- MgGeTi2O6 (space group R3), neutral Ge vacancy defect (Vac_{Ge}), 40-atom simulation cell: PBEsol average displacement of first-nearest-neighbor atoms away from the defect site 0.080 Å, max. displacement of host atoms 0.358 Å